- In3Ga2N5 (Imm2): LDA (remark: doubtful: it includes the strain energy of another functional's geometry) formation energy -0.40 eV atom⁻¹